Computed values

harmonic transition-state theory on r²SCAN+rVV10//rev-vdW-DF2 predicts that the surface reaction CH₃CHI_ads → CH₂CHI_ads + H_ads on single-crystal Ru(0001) (remark: the same calculation in rev-vdW-DF2 missed its lab check on barriers; a reactant or product has no intact minimum; further bonds break past the saddle) has a log₁₀ of the forward rate constant kf (s⁻¹) at 200 °C of 13.0, a log₁₀ of the forward rate constant kf (s⁻¹) at 300 °C of 13.1 and a log₁₀ of the forward rate constant kf (s⁻¹) at 400 °C of 13.1. harmonic transition-state theory on r²SCAN+rVV10//rev-vdW-DF2 predicts that the reaction CN* → C* + N* on Rh(111) precovered with 5.0 CH3C per nm² (1.01 nm² cell) (remark: the same calculation in rev-vdW-DF2 missed its lab check on clean surfaces' barriers; the barrier may be too low, as DFT didn't follow the whole path; the slab's lower magnetic state isn't used) has a log₁₀ of the forward rate constant kf (s⁻¹) at 200 °C of -8.0, a log₁₀ of the forward rate constant kf (s⁻¹) at 300 °C of -4.6, a log₁₀ of the forward rate constant kf (s⁻¹) at 400 °C of -2.2 and a 300 °C reverse rate constant per site at unit coverages, log10(k/s⁻¹) of -4.5. harmonic transition-state theory on rev-vdW-DF2 gives CH₃C(CH₂)(CH₃)N(ads) → CH₃C(CH₃)N(ads) + CH₂(ads) on Mo(321) (remark: this method missed its lab check on barriers) a log₁₀ of the forward rate constant kf (s⁻¹) at 200 °C of 5.2, a log₁₀ of the forward rate constant kf (s⁻¹) at 300 °C of 6.7, a log₁₀ of the forward rate constant kf (s⁻¹) at 400 °C of 7.7 and a 300 °C reverse rate constant per site at unit coverages, log10(k/s⁻¹) of 6.4. harmonic transition-state theory on optB88-vdW//rev-vdW-DF2 predicts that the reaction Al(CH3)2ClF* → Al(CH3)2F* + Cl* on Al/Rh-terminated RhAl(110) (remark: the same calculation in rev-vdW-DF2 missed its lab check on barriers) has a log₁₀ of the forward rate constant kf (s⁻¹) at 200 °C of 8.4, a log₁₀ of the forward rate constant kf (s⁻¹) at 300 °C of 9.2, a log₁₀ of the forward rate constant kf (s⁻¹) at 400 °C of 9.8 and a 300 °C reverse rate constant per site at unit coverages, log10(k/s⁻¹) of 8.3. harmonic transition-state theory on rev-vdW-DF2 gives the reaction Ti(CH3)2Cp2* + H* → Ti(CH3)2(Cp)* + CpH* on Al-terminated Al3Ti(110) (remark: this method missed its lab check on barriers; only an estimate, as no saddle converged) a log10 of the forward rate constant in site⁻¹ s⁻¹ at 200 °C and unit coverages of -6.9, a log10 of the forward rate constant in site⁻¹ s⁻¹ at 300 °C and unit coverages of -3.3, a log10 of the forward rate constant in site⁻¹ s⁻¹ at 400 °C and unit coverages of -0.8 and a 300 °C reverse rate constant per site at unit coverages, log10(k/s⁻¹) of -5.0. harmonic transition-state theory on RPBE//rev-vdW-DF2 predicts that SiN(CH₃)₂* + H* → HN(CH₃)₂* + Si* on the silicon-terminated (110) surface of Mo₃Si has a log10 of the forward rate constant in site⁻¹ s⁻¹ at 200 °C and unit coverages of 1.6, a log10 of the forward rate constant in site⁻¹ s⁻¹ at 300 °C and unit coverages of 3.7, a log10 of the forward rate constant in site⁻¹ s⁻¹ at 400 °C and unit coverages of 5.2 and a 300 °C reverse rate constant per site at unit coverages, log10(k/s⁻¹) of 0.6. harmonic transition-state theory on r²SCAN+rVV10//rev-vdW-DF2 predicts that the reaction RhCl(PF3)(a) → Rh(PF3)(a) + Cl(a) on RhSi(011) in the MnP structure with Si termination (axes b < a < c) (remark: the same calculation in rev-vdW-DF2 missed its lab check on barriers) has a log₁₀ of the forward rate constant kf (s⁻¹) at 200 °C of 8.2, a log₁₀ of the forward rate constant kf (s⁻¹) at 300 °C of 9.0, a log₁₀ of the forward rate constant kf (s⁻¹) at 400 °C of 9.6 and a 300 °C reverse rate constant per site at unit coverages, log10(k/s⁻¹) of 7.8. harmonic transition-state theory on rev-vdW-DF2 predicts that the elementary step CHC* → C2* + H* at the Al/Sc-terminated (111) surface of Al₃Sc (remark: this method missed its lab check on barriers; the surface itself rearranges) has a log₁₀ of the forward rate constant kf (s⁻¹) at 200 °C of 5.0, a log₁₀ of the forward rate constant kf (s⁻¹) at 300 °C of 6.4, a log₁₀ of the forward rate constant kf (s⁻¹) at 400 °C of 7.5 and a 300 °C reverse rate constant per site at unit coverages, log10(k/s⁻¹) of 3.6. harmonic transition-state theory on rev-vdW-DF2 predicts that the reaction chain-C6* → 2 CCC* on Ru/Si-terminated CsCl-type RuSi(110) (chain-C6: a chain of bare carbon atoms) (remark: this method missed its lab check on barriers) has a log₁₀ of the forward rate constant kf (s⁻¹) at 200 °C of -4.9, a log₁₀ of the forward rate constant kf (s⁻¹) at 300 °C of -1.9, a log₁₀ of the forward rate constant kf (s⁻¹) at 400 °C of 0.3 and a 300 °C reverse rate constant per site at unit coverages, log10(k/s⁻¹) of 4.9. harmonic transition-state theory on optB88-vdW//rev-vdW-DF2 predicts that CH₂CH(ads) → CH₂(ads) + CH(ads) on Ir(111) (remark: the same calculation in rev-vdW-DF2 missed its lab check on barriers) has a log₁₀ of the forward rate constant kf (s⁻¹) at 200 °C of 1.2, a log₁₀ of the forward rate constant kf (s⁻¹) at 300 °C of 3.3, a log₁₀ of the forward rate constant kf (s⁻¹) at 400 °C of 4.9 and a 300 °C reverse rate constant per site at unit coverages, log10(k/s⁻¹) of 0.9. harmonic transition-state theory on optB88-vdW//rev-vdW-DF2 predicts that the reaction Co(Me-amd)2* + H* → Co(Me-amd)* + HMe-amd* on Si-terminated CoSi2(111) (HMe-amd: N,N'-dimethylacetamidine, Me-amd: N,N'-dimethylacetamidinate) (remark: the same calculation in rev-vdW-DF2 missed its lab check on barriers) has a log10 of the forward rate constant in site⁻¹ s⁻¹ at 200 °C and unit coverages of 5.0, a log10 of the forward rate constant in site⁻¹ s⁻¹ at 300 °C and unit coverages of 6.4, a log10 of the forward rate constant in site⁻¹ s⁻¹ at 400 °C and unit coverages of 7.5 and a 300 °C reverse rate constant per site at unit coverages, log10(k/s⁻¹) of 0.3. harmonic transition-state theory on rev-vdW-DF2 gives Al(C₂H₅)I₂(ads) → Al(C₂H₅)I(ads) + I(ads) on Al-terminated γ-TiAl(110) (remark: this method missed its lab check on barriers) a log₁₀ of the forward rate constant kf (s⁻¹) at 200 °C of 11.9, a log₁₀ of the forward rate constant kf (s⁻¹) at 300 °C of 12.0, a log₁₀ of the forward rate constant kf (s⁻¹) at 400 °C of 12.0, a 300 °C reverse rate constant per site at unit coverages, log10(k/s⁻¹) of 11.6 and a log10 γ at 300 °C, γ = reaction probability per gas-surface collision of 0.0. harmonic transition-state theory on RPBE//rev-vdW-DF2 predicts that the surface reaction CH₃NC_ads → CH₂NC_ads + H_ads on single-crystal Cu(111) has a log₁₀ of the forward rate constant kf (s⁻¹) at 200 °C of -3.8, a log₁₀ of the forward rate constant kf (s⁻¹) at 300 °C of -1.0, a log₁₀ of the forward rate constant kf (s⁻¹) at 400 °C of 0.9 and a 300 °C reverse rate constant per site at unit coverages, log10(k/s⁻¹) of 5.8. harmonic transition-state theory on RPBE//rev-vdW-DF2 gives the reaction Mo((CH3)3CN)(N(CH3)2)* → Mo((CH3)3CN)* + N(CH3)2* on Si-terminated hexagonal MoSi2(10-11) (remark: the surface itself rearranges; no saddle, and the path may rise further) a log₁₀ of the forward rate constant kf (s⁻¹) at 200 °C of 13.0, a log₁₀ of the forward rate constant kf (s⁻¹) at 300 °C of 13.1, a log₁₀ of the forward rate constant kf (s⁻¹) at 400 °C of 13.1 and a 300 °C reverse rate constant per site at unit coverages, log10(k/s⁻¹) of 5.5. harmonic transition-state theory on optB88-vdW//rev-vdW-DF2 predicts that the reaction NbCp(CO)* → Nb(Cp)* + CO* on Si-terminated NbSi2(10-12) (remark: the same calculation in rev-vdW-DF2 missed its lab check on barriers; the surface itself rearranges; no saddle, as the path falls straight to the products) has a log₁₀ of the forward rate constant kf (s⁻¹) at 200 °C of 9.7, a log₁₀ of the forward rate constant kf (s⁻¹) at 300 °C of 10.4 and a log₁₀ of the forward rate constant kf (s⁻¹) at 400 °C of 10.9. harmonic transition-state theory on rev-vdW-DF2 predicts that surface decomposition of CH₃N* to CH₃* + N* on the Al termination of RuAl(100) (remark: this method missed its lab check on barriers) has a log₁₀ of the forward rate constant kf (s⁻¹) at 200 °C of -4.4, a log₁₀ of the forward rate constant kf (s⁻¹) at 300 °C of -1.3, a log₁₀ of the forward rate constant kf (s⁻¹) at 400 °C of 1.0 and a 300 °C reverse rate constant per site at unit coverages, log10(k/s⁻¹) of -5.8. harmonic transition-state theory on RPBE//rev-vdW-DF2 predicts that the elementary step CH₃NC(CH₃)NCH₂* → CH₃NC(CH₃)NCH* + H* at the Co/Si-terminated (100) surface of CoSi has a log₁₀ of the forward rate constant kf (s⁻¹) at 200 °C of 4.2, a log₁₀ of the forward rate constant kf (s⁻¹) at 300 °C of 5.8, a log₁₀ of the forward rate constant kf (s⁻¹) at 400 °C of 6.9, a 300 °C reverse rate constant per site at unit coverages, log10(k/s⁻¹) of 9.1 and a log10 γ at 300 °C, γ = reaction probability per gas-surface collision of 0.0. harmonic transition-state theory on optB88-vdW//rev-vdW-DF2 predicts that the reaction Zr(Cp)* → Zr(cyclo[CCHCHCHCH])* + H* on Si-terminated ZrSi2(021) (axes c < a < b) (remark: the same calculation in rev-vdW-DF2 missed its lab check on barriers) has a log₁₀ of the forward rate constant kf (s⁻¹) at 200 °C of -6.0, a log₁₀ of the forward rate constant kf (s⁻¹) at 300 °C of -2.9, a log₁₀ of the forward rate constant kf (s⁻¹) at 400 °C of -0.6 and a 300 °C reverse rate constant per site at unit coverages, log10(k/s⁻¹) of 0.6. harmonic transition-state theory on RPBE//rev-vdW-DF2 gives the surface reaction CH₃N(CH)NH_ads → CH₃N(CH)N_ads + H_ads on single-crystal Pt(111) a log₁₀ of the forward rate constant kf (s⁻¹) at 200 °C of 5.7, a log₁₀ of the forward rate constant kf (s⁻¹) at 300 °C of 7.1, a log₁₀ of the forward rate constant kf (s⁻¹) at 400 °C of 8.0 and a 300 °C reverse rate constant per site at unit coverages, log10(k/s⁻¹) of 6.6. harmonic transition-state theory on optB88-vdW//rev-vdW-DF2 gives the Pt(CH₃)₂* → Pt(CH₃)* + CH₃* step on the Si-terminated PtSi(011) surface, indexed with b < a < c (remark: the same calculation in rev-vdW-DF2 missed its lab check on barriers; a pose with a barely broken bond is lower; the barrier may be too low, as DFT didn't follow the whole path; an earlier saddle may be higher) a log₁₀ of the forward rate constant kf (s⁻¹) at 200 °C of 13.0, a log₁₀ of the forward rate constant kf (s⁻¹) at 300 °C of 13.1 and a log₁₀ of the forward rate constant kf (s⁻¹) at 400 °C of 13.0. harmonic transition-state theory on r²SCAN+rVV10//rev-vdW-DF2 gives SiH₂I_ad → SiH₂_ad + I_ad on TiSi₂(021) (C49 phase, Si termination, axes b > c > a) (remark: the same calculation in rev-vdW-DF2 missed its lab check on barriers) a log₁₀ of the forward rate constant kf (s⁻¹) at 200 °C of 8.9, a log₁₀ of the forward rate constant kf (s⁻¹) at 300 °C of 9.6, a log₁₀ of the forward rate constant kf (s⁻¹) at 400 °C of 10.1 and a 300 °C reverse rate constant per site at unit coverages, log10(k/s⁻¹) of 4.0. harmonic transition-state theory on RPBE//rev-vdW-DF2 gives Ta–ligand bond scission (Ta(HN(CH₃)₂)(NH)* → Ta(NH)* + HN(CH₃)₂*) on the N termination of ε-TaN(101̄1) (remark: the barrier may be too low, as DFT didn't follow the whole path; the barrier may be far too high, as the path may not begin at the reactant's lowest pose) a log₁₀ of the forward rate constant kf (s⁻¹) at 200 °C of -0.1, a log₁₀ of the forward rate constant kf (s⁻¹) at 300 °C of 2.2, a log₁₀ of the forward rate constant kf (s⁻¹) at 400 °C of 3.8 and a 300 °C reverse rate constant per site at unit coverages, log10(k/s⁻¹) of 0.8. harmonic transition-state theory on rev-vdW-DF2 predicts that θ-CuAl₂(001), Al-terminated: cyclo[CH₂CH₂CHCHCH₂CHCHCH]* → cyclo[CH₂CHCHCHCH₂CHCHCH]* + H* (remark: this method missed its lab check on barriers) has a log₁₀ of the forward rate constant kf (s⁻¹) at 200 °C of 2.0, a log₁₀ of the forward rate constant kf (s⁻¹) at 300 °C of 3.9, a log₁₀ of the forward rate constant kf (s⁻¹) at 400 °C of 5.3 and a 300 °C reverse rate constant per site at unit coverages, log10(k/s⁻¹) of 4.7. harmonic transition-state theory on r²SCAN+rVV10//rev-vdW-DF2 predicts that Co(CH₂CHCH₂)(CO)(ads) → Co(CH₂CHCH₂)(ads) + CO(ads) on Co(0001) (remark: the same calculation in rev-vdW-DF2 missed its lab check on barriers) has a log₁₀ of the forward rate constant kf (s⁻¹) at 200 °C of 9.7, a log₁₀ of the forward rate constant kf (s⁻¹) at 300 °C of 10.2, a log₁₀ of the forward rate constant kf (s⁻¹) at 400 °C of 10.6 and a 300 °C reverse rate constant per site at unit coverages, log10(k/s⁻¹) of 12.2.